First-principles data

compound, space group, system, observed, functional, remark, result
2H-YCuO₂, P6₃/mmc, "(112̄0) face, thickness t = 8.8 Å", bulk YCuO2 (phase not stated): optical gap = 3.5 eV, r²SCAN+D3(BJ), -, calculated band gap 2.26 eV
Hf2TlC, P63/mmc, -, -, LDA, -, density of states within about 0.4 eV of the Fermi level 0.286 states/eV per atom
stannite Cu2ZnGeSe4, I-42m, "Sb substituting for Zn, 1 in 4", -, r2SCAN, -, substitution energy 2.86 eV
Al1 La2 Si2, P4/mbm, -, -, r²SCAN+D3(BJ), -, density of states within about 0.4 eV of the Fermi level 0.443 states/eV per atom
Al6 Cu3 Ni1 Pt6, I4mm, -, -, PBEsol, -, calculated band gap 0.00 eV
H4 Ni1 Rb2, -, "(100) thin film, ~9 Å thick, indexed on the ordered crystal's axes, outermost H replaced by Cl", -, HSE12, -, calculated band gap 3.20 eV
As5 Ga8 P2 Sb1, Pm, "Zn substituting for Ga (ZnGa) (site 5 of 8), 1 in every 16 substituted", -, r2SCAN, -, calculated widest gap near the Fermi level 0.484 eV; calculated gap between filled and empty levels 0.000 eV
LaFeSi2, Cmcm, "(100) surface, 10.3 Å film", -, BEEF-vdW, -, magnetic moment 0.46 μB/atom
Au1 Co1 Cu4 Sn6, C2/m, -, -, PBEsol, -, bulk modulus 102 GPa
Ba3 O9 Sr1 Ta2, P3̄m1, "Ni substituting for Ta (NiTa), 1 in every 4 substituted", -, r²SCAN+rVV10, -, substitution energy 10.20 eV
Co1 Rh5, P3̄m1, "(101̄0) face, thickness t = 9.2 Å", -, r²SCAN+rVV10, -, magnetic moment 0.49 μB/atom
Be1 Hg5 Te6, Cm, "(010) face, thickness t = 20.2 Å", -, BLYP, doubtful: it includes the strain energy of another functional's geometry, surface energy 0.00 J/m2
Ge2 Ni1, Fm3̄m, "(311) face, thickness t = 8.5 Å", -, LDA, -, calculated band gap 0.00 eV
Ca1 Ge3, I4/mmm, "(101) face, thickness t = 12.6 Å", -, PBEsol, -, density of states within about 0.2 eV of the Fermi level 0.427 states/eV per atom
Ag5 Ca1 La4, P4/mmm, "(110) face, thickness t = 7.8 Å", -, BLYP, -, work function 1.97 eV
Ru4Rh3Ni, P-6m2, -, -, HSE06, -, density of states within about 0.4 eV of the Fermi level 0.830 states/eV per atom